Simulation summary

Hf on Zn's site near the interface of amorphous HfO2 on amorphous InGaZn4O7, 4.1 Å into the amorphous InGaZn4O7 from interface 1, at a site bonded to 4 O by TASK (remark: one site in one model; shallow levels aren't counted) -> stable charge state across the a-InGaZn4O7 band gap 2 e